{"formula": "W2MoGe3Si3", "sg": "Fmm2", "case": "Al substituting for Si (next to 1 Ge, 4 Mo, 4 Si and 1 W), 1 in 12", "xc": "DFT-HSE06", "density of states within about 0.4 eV of the Fermi level [states/eV per atom]": 0.150}
{"formula": "zincblende GaN", "sg": "F-43m", "case": "point defect B_Ga, 1 in 16", "xc": "DFT-HSE06", "remark": "doubtful: it includes the strain energy of another functional's geometry", "substitution energy [eV]": 0.37}
{"formula": "InAl3As2Sb2", "sg": "Cm", "xc": "DFT-PBEsol", "theoretical band gap [eV]": 0.54}
{"formula": "MoCoGe", "sg": "Pnma", "case": "(001) surface plane, 13.9 Å film", "xc": "r²SCAN+rVV10", "surface energy [J/m²]": 2.72}
{"formula": "CsI2Br", "sg": "Pnma", "case": "(001) surface plane, 14.5 Å film", "xc": "DFT-r2SCAN", "theoretical smallest direct gap [eV]": 2.309}
{"formula": "Mg4VO5", "sg": "I4/m", "case": "(001) surface plane, 6.4 Å film", "xc": "DFT-PBEsol", "remark": "not the ground state", "net moment [μB per atom]": 0.30}
{"formula": "VNbO4", "sg": "I4_1/a", "case": "(001) surface plane, 7.6 Å film", "xc": "DFT-r2SCAN", "remark": "doubtful: the cells may differ in a second way, such as a distortion that only some of them made, so their differences needn't come from the stated change", "surface energy [J/m²]": 0.69}
{"formula": "BaEuFe2O5", "sg": "P4/mmm", "case": "point defect v_O^× (site 2 of 2), 36-atom cell", "xc": "HISS", "remark": "not the ground state", "net spin moment of the cell [μB]": 58, "largest spin moment on one atom [μB]": 5.951}
{"formula": "ZnAl2Se4", "sg": "I-42m", "case": "point defect Sn_Al, 1 in 10", "xc": "GAM", "substitution energy [eV]": 0.64}
{"formula": "CaInO2Cl", "sg": "C2/m", "case": "(100) surface, 5.4 Å film", "xc": "DFT-PBEsol", "theoretical smallest direct gap [eV]": 1.638}
{"formula": "TaIr", "sg": "Pmma", "case": "point defect Cu_Ir (site 1 of 2), 1 in 12", "xc": "DFT-r2SCAN", "substitution energy [eV]": 1.53}
{"formula": "Rb4NaAgLi2Te4", "sg": "I-42m", "xc": "DFT-HSE06", "remark": "doubtful", "hole mass (harmonic mean over directions) [m_e]": 0.822}
{"formula": "CdSiP2 chalcopyrite", "case": "(110) surface plane, 14.0 Å film", "xc": "DFT-HSE06", "electron affinity [eV]": 4.12}
{"formula": "Mg2TaN3", "sg": "Cmc2_1", "case": "(100) surface plane, 5.1 Å film", "xc": "optB86b-vdW", "remark": "doubtful: it includes the strain energy of another functional's geometry", "surface energy [J/m²]": 1.46}
{"formula": "ScGeSbTe4", "sg": "P1", "case": "point defect v_Te^× (next to 2 Ge and 3 Sb), 28-atom cell", "xc": "DFT-PBEsol", "mean outward shift of the defect site's first shell of neighbours [Å]": -0.037, "largest shift of a host atom [Å]": 0.603}
{"formula": "Sb2InSe4Cl", "sg": "P-1", "xc": "DFT-PBEsol", "mean electron mass [electron masses]": 0.22}
{"formula": "PbHfO3", "sg": "C2/m", "case": "(110) surface, 14.9 Å film", "xc": "DFT-r2SCAN", "ionization potential [eV]": 5.14}
{"formula": "Pt3Al", "sg": "I4/mcm", "case": "point defect Mg_Al, 25% Mg", "xc": "rVV10", "density of states within about 0.4 eV of the Fermi level [states/eV per atom]": 0.636}
{"formula": "Ca2RhPt3Si4", "sg": "C222", "case": "point defect Sr_Ca, 1 in 6", "xc": "DFT-r2SCAN", "density of states within about 0.4 eV of the Fermi level [states/eV per atom]": 0.380}
{"formula": "NbCuAl", "sg": "I4mm", "xc": "PET-OMat-S (machine-learned potential)", "shear modulus (Hill average) [GPa]": 73.20, "Young's modulus (Hill average) [GPa]": 188.6, "elastic constant C11 [GPa]": 241.4, "elastic constant C12 [GPa]": 96.35, "elastic constant C13 [GPa]": 120.9, "elastic constant C33 [GPa]": 182.5}
{"formula": "Pt3Zn2", "case": "(0001) thin film, about 11 Å thick ({111} on the underlying cubic axes), with Ir for the outermost Pt", "xc": "LDA+SOC", "work function [eV]": 5.70}
{"formula": "Cu3AsS4", "sg": "P-43m", "case": "W substituting for As, 1 in 4", "xc": "DFT-r2SCAN", "lattice constant a [Å]": 5.272, "mean distance from the doped site to its 4 nearest neighbours [Å]": 2.237, "change in volume per atom [%]": 0.704}
{"formula": "Ba2RhAgN", "sg": "P4/mmm", "xc": "DFT-r2SCAN", "lattice constant a [Å]": 5.773, "lattice constant c [Å]": 3.799}
{"formula": "InGa5AlP7", "sg": "Imm2", "xc": "r²SCAN+D3(BJ)-ATM", "theoretical widest gap near the Fermi level [eV]": 1.678, "theoretical gap between filled and empty levels [eV]": 1.678}
{"formula": "ScRuCoP2", "sg": "I-4m2", "xc": "PBEsol+DMFT", "largest lasting moment of a d shell in the paramagnet [μB]": 0.117, "largest instantaneous moment of a d shell [μB]": 1.417, "mass enhancement of the quasiparticles": 1.152}
{"formula": "MgIrZn2", "sg": "I4/mmm", "case": "point defect Pt_Ir, 1 in 9", "xc": "DFT-r2SCAN", "substitution energy [eV]": -0.91}
{"formula": "MgIr2In", "sg": "Fm-3m", "case": "neutral Mg-on-In antisite, 32-atom cell, from the pure elements", "xc": "vdW-DF-C09", "remark": "doubtful: it includes the strain energy of another functional's geometry", "defect formation energy [eV]": -0.19}
{"formula": "NbTi2C3", "sg": "P-3m1", "case": "point defect v_C^× (next to 3 Nb and 3 Ti), 24-atom cell", "xc": "DFT-HSE06", "density of states within about 0.4 eV of the Fermi level [states/eV per atom]": 0.207}
{"formula": "Hf2SnS3Se3", "sg": "P3m1", "case": "point defect v_S^× (site 2 of 3), 63-atom cell", "xc": "HSE06+D3(BJ)", "theoretical widest gap near the Fermi level [eV]": 0.998, "theoretical gap between filled and empty levels [eV]": 0.998}
{"formula": "Mg3N2", "sg": "P6_3/mmc", "case": "(10-10) surface plane, 6.0 Å film", "xc": "DFT-HSE06", "ionization potential [eV]": 3.92}
{"formula": "4Hb-TaSe2", "sg": "P6_3/mmc", "case": "point defect Ga_Ta (site 2 of 2), 1 in 12", "xc": "SevenNet-0 (machine-learned potential)", "remark": "doubtful: it includes the strain energy of another functional's geometry", "substitution energy [eV]": 1.52}
{"formula": "NiAs-type AlP", "sg": "P6_3/mmc", "case": "point defect v_Al^×, 72-atom cell", "xc": "WC", "density of states within about 0.4 eV of the Fermi level [states/eV per atom]": 0.276}